DFT results

HgSSe2Zn2 (Imm2) | LDA (remark: doubtful: the gap is so narrow that the bands may be inverted) | harmonic mean of the directional hole effective masses 0.081 mₑ
Ba2MgS2Br2 (I4/mmm) | MGGAC | harmonic mean of the directional hole effective masses 0.846 mₑ
Ag2Ga2Mg2S5Se (P1) | PBEsol (remark: doubtful) | harmonic mean of the directional hole effective masses 1.011 mₑ
Al2Ga2InSb5 (I-4m2) | r²SCAN | harmonic mean of the directional hole effective masses 0.113 mₑ | shear modulus (VRH average) 30.55 GPa | VRH Young's modulus 76.79 GPa | second-order elastic constant C11 99.02 GPa | second-order elastic constant C12 20.40 GPa
GeRb2Te4Zn (I-42m) | PBEsol | harmonic mean of the directional hole effective masses 0.642 mₑ | shear modulus (VRH average) 9.64 GPa | VRH Young's modulus 24.79 GPa | second-order elastic constant C11 32.52 GPa | second-order elastic constant C12 12.66 GPa
Cl5Cs2ITe (I4mm) | PBEsol | harmonic mean of the directional hole effective masses 1.584 mₑ | shear modulus (VRH average) 5.91 GPa | VRH Young's modulus 14.95 GPa | ω_max(Γ) of the simulation cell 263.8 cm-1 | ν_H 0.264 | polycrystalline longitudinal sound velocity 2.210 km/s
AlF4Ga2InO4 (Amm2) | HISS+SOC (remark: doubtful) | harmonic mean of the directional hole effective masses 2.808 mₑ
CdHfN2 (I41/amd) | r²SCAN | harmonic mean of the directional hole effective masses 0.596 mₑ
LiNa2O4Ta (Cm) | r²SCAN (remark: doubtful) | harmonic mean of the directional hole effective masses 1.750 mₑ
Au2Al2SSe3 (C2) | mTASK | harmonic mean of the directional hole effective masses 1.123 mₑ
Mg3HgSe4 (P-43m) | GLLB-SC | harmonic mean of the directional hole effective masses 0.466 mₑ
Mg3Sn2Te5 (C2/m) | r²SCAN | harmonic mean of the directional hole effective masses 0.165 mₑ
Ti4PdPt3Ge4 (P-43m) | PBEsol | harmonic mean of the directional hole effective masses 0.696 mₑ | shear modulus (VRH average) 61.87 GPa | VRH Young's modulus 164.7 GPa | ω_max(Γ) of the simulation cell 288.9 cm-1 | mixing enthalpy with respect to F-43m TiPtGe and F-43m TiPdGe 0.618 meV atom⁻¹ | ν_H 0.331
lutetium niobate (P21/c) | r²SCAN | harmonic mean of the directional hole effective masses 0.939 mₑ
Al5As3N2 (I-4m2) | PBEsol | harmonic mean of the directional hole effective masses 0.402 mₑ | shear modulus (VRH average) 55.70 GPa | VRH Young's modulus 142.3 GPa | second-order elastic constant C11 191.2 GPa | second-order elastic constant C12 69.35 GPa
Br2Ca3ClSb (P4/mmm) | MGGAC | harmonic mean of the directional hole effective masses 0.450 mₑ